## oxygen interstitial (O_i) in the vicinity of the Si(001)–SiO₂ interface (structural model 3), Δz = 0.1 Å into Si from interface 1, 2 Si bonded in the 0 state, 2 Si in the -2 state
r2SCAN results
remark: one site in one model; one charge is only metastable; its rebonding leaves an atom further out short of a bond; the same calculation in HSE06 missed its lab check
transition level above valence band of Si (0/-1): 3.44 eV
transition level above valence band of Si (0/-2): 2.13 eV
transition level above valence band of Si (-1/-2): 0.82 eV

## (V_O + F) complex near the interface of a HfO₂/SiO₂ stack on a Si(001) substrate (model 2), 0.0 Å below the upper SiO₂/Si(001) interface (interface 1), in the Si
TASK results
remark: one site in one model; the same calculation in HSE06 missed its lab check
transition level above valence band of Si (+1/-1): 0.43 eV